First-principles data

compound  system  theory  remark  thermochemical threshold at 0 K [eV]
gas-phase dissociative ionization e⁻ + HfF4(NMe3) → HfF4⁺ + NMe3 + 2 e⁻  -  ωB97M-V//ωB97X-D3(BJ)  not checked against measurements  15.28
the gas-phase dissociative ionization e⁻ + AsH2(NEtMe) → AsH2 + NEtMe⁺ (rearranged) + 2 e⁻  -  PBE0-D3(BJ)//ωB97X-D3(BJ)  not checked against measurements  7.41
O⁻ formation from gaseous SnOBr₂ by electron-induced ion-pair dissociation, leaving SnBr₂⁺  -  PBE0-D3(BJ)//ωB97X-D3(BJ)  not checked against measurements  10.29
gas-phase dissociative ionization e⁻ + BMe2(OH) → BMe2 + OH⁺ + 2 e⁻  -  ωB97M-V//ωB97X-D3(BJ)  not checked against measurements  19.40
gas-phase dissociative ionization e⁻ + HfF3(NMe2) → HfF2(NMe2) + F⁺ + 2 e⁻  -  B2GP-PLYP-D3(BJ)//ωB97X-D3(BJ)  not checked against measurements  24.24
gas-phase dipolar dissociation e⁻ + Rh(SiH₃)(CO)₂ → Rh(SiH₃)(CO)⁻ + CO⁺ + e⁻  -  ωB97M-V//ωB97X-D3(BJ)  not checked against measurements  14.21
electron-attachment-induced cleavage of vapor-phase MoO₂(OH)₂ into neutral MoO(OH)₂ and the atomic oxygen anion  -  B2GP-PLYP-D3(BJ)//ωB97X-D3(BJ)  not checked against measurements; a ground state's spin is unsure  5.44
the gas-phase dissociative ionization e⁻ + TaOCl3 → TaCl3 + O⁺ + 2 e⁻  -  B2GP-PLYP-D3(BJ)//ωB97X-D3(BJ)  not checked against measurements; a ground state's spin is unsure  21.97
the gas-phase dissociative ionization e⁻ + MoOF3 → MoOF2⁺ + F + 2 e⁻  -  ωB97M-V//ωB97X-D3(BJ)  not checked against measurements  14.22
the gas-phase dissociative ionization e⁻ + Ru(NMe2)2 → Ru(NMe2)⁺ + NMe2 + 2 e⁻  -  ωB97M-V//ωB97X-D3(BJ)  not checked against measurements; a ground state's spin is unsure  9.53
gas-phase dissociative electron attachment e⁻ + Sn(nBu)Cl3 → Sn(nBu)Cl2⁻ + Cl  -  PBE0-D3(BJ)//ωB97X-D3(BJ)  not checked against measurements  0.75
gas-phase dissociative electron attachment e⁻ + MoOCl(NEtMe) → MoCl(NEtMe) + O⁻  -  ωB97M-V//ωB97X-D3(BJ)  not checked against measurements; a ground state's spin is unsure  4.99
gas-phase dissociative electron attachment e⁻ + P(OEt)3 → P(OEt)2 + OEt⁻  -  ωB97M-V//ωB97X-D3(BJ)  not checked against measurements  2.39
gas-phase dissociative electron attachment e⁻ + HiPr-amd → (CH3)2CHNC(CH3)NH + iPr⁻  parent molecule: N,N'-diisopropylacetamidine  PBE0-D3(BJ)//ωB97X-D3(BJ)  not checked against measurements  3.66
Ir(OAc)₂⁻ + OAc channel of dissociative attachment to Ir(OAc)₃ in the gas phase  -  B2GP-PLYP-D3(BJ)//ωB97X-D3(BJ)  not checked against measurements  2.07
CoCl⁺ + O + 2e⁻ channel in electron ionization of gaseous CoOCl  -  CCSD(T)//ωB97X-D3(BJ)  not checked against measurements; a large triples correction  13.12
I⁻ formation from gaseous CCl₂I₂ by electron-induced ion-pair dissociation, leaving CCl₂I⁺  -  CCSD(T)//ωB97X-D3(BJ)  not checked against measurements  6.48
gas-phase ion-pair formation e⁻ + MgEt(NH2) → MgEt⁺ + NH2⁻ + e⁻  -  CCSD(T)//ωB97X-D3(BJ)  not checked against measurements  9.30
the gas-phase dissociative ionization e⁻ + GaMe2(OiPr) → GaMe(OiPr)⁺ + CH3 + 2 e⁻  -  B2GP-PLYP-D3(BJ)//ωB97X-D3(BJ)  not checked against measurements  9.43
gas-phase electron-impact dissociative ionization CFBrI + e⁻ → F⁺ + CBrI + 2e⁻  -  B2GP-PLYP-D3(BJ)//ωB97X-D3(BJ)  not checked against measurements  21.64
the gas-phase ion-pair formation e⁻ + RuClBr2 → RuClBr⁺ + Br⁻ + e⁻  -  r2SCAN-D4//ωB97X-D3(BJ)  not checked against measurements  8.26
electron-induced heterolysis C₃H₈ → C₂H₅⁺ + CH₃⁻ in the gas phase  parent molecule: propane  PBE0-D3(BJ)//ωB97X-D3(BJ)  not checked against measurements  11.89
gas-phase ion-pair formation e⁻ + MeCN → CN⁻ + CH3⁺ + e⁻  parent molecule: acetonitrile  CCSD(T)//ωB97X-D3(BJ)  not checked against measurements  11.16
gas-phase dissociative ionization e⁻ + Si(vinyl)F3 → SiF3 + C2H3⁺ + 2 e⁻  -  r2SCAN-D4//ωB97X-D3(BJ)  not checked against measurements  13.05